Computed values

* MgSc6HfO12 (#5), -1.5% (001) biaxial strain: PBE energy relative to the unstrained cell 3.710 meV/atom, mean in-plane stress, positive in tension -2.633 GPa